SrCa3Hg2Sn2 intermetallic in P-4m2, +3% uniaxial strain along [001] by PBE (remark: doubtful: the gap is so narrow that the bands may be crossed or inverted) → calculated electronic band gap 0.13 eV